Calculated properties

With B2GP-PLYP-D3(BJ)//ωB97X-D3(BJ), we obtain for the gas-phase dissociative electron attachment e⁻ + CH2NH2 → CH2=NH + H⁻ (parent molecule: aminomethyl radical) (remark: not checked against measurements) a thermochemical threshold energy at 0 K of 1.08 eV. With r2SCAN-D4//ωB97X-D3(BJ), we obtain for the gas-phase ion-pair formation e⁻ + Ru(EtCp)Me(CO) → Ru(EtCp)Me⁻ + CO⁺ + e⁻ (remark: not checked against measurements; a ground state's spin is unsure) a thermochemical threshold energy at 0 K of 15.75 eV. With B2GP-PLYP-D3(BJ)//ωB97X-D3(BJ), we obtain for the EI fragmentation SiCl2(CO) + e⁻ → [CO]⁺ + SiCl2 + 2e⁻ (gas phase) (remark: not checked against measurements) a thermochemical threshold energy at 0 K of 14.10 eV. With PBE0-D3(BJ)//ωB97X-D3(BJ), we obtain for the gas-phase dissociative ionization e⁻ + SnMe3(OMe) → SnMe2(OMe)⁺ + CH3 + 2 e⁻ (remark: not checked against measurements) a thermochemical threshold energy at 0 K of 9.34 eV. Calculations on the gas-phase dissociative ionization e⁻ + BiMe → Bi⁺ + CH3 + 2 e⁻ with CCSD(T)//ωB97X-D3(BJ) (remark: not checked against measurements; an atom's spin-orbit lowering may be too small) yield a thermochemical threshold energy at 0 K of 8.96 eV. Calculations on the gas-phase dissociative ionization e⁻ + SiMeBr3 → SiBr3⁺ + CH3 + 2 e⁻ with PBE0-D3(BJ)//ωB97X-D3(BJ) (remark: not checked against measurements) yield a thermochemical threshold energy at 0 K of 11.37 eV. With CCSD(T)//ωB97X-D3(BJ), we obtain for the electron-induced loss of a singly charged bromine cation from gas-phase SiHClBr leaving neutral SiHCl and 2 free electrons (remark: not checked against measurements) a thermochemical threshold energy at 0 K of 14.25 eV. With r2SCAN-D4//ωB97X-D3(BJ), we obtain for the gas-phase dissociative ionization e⁻ + Ru(dmbd)(CO)3 → Ru(dmbd)(CO)2 + CO⁺ + 2 e⁻ (dmbd: 2,3-dimethylbutadiene) (remark: not checked against measurements) a thermochemical threshold energy at 0 K of 15.73 eV.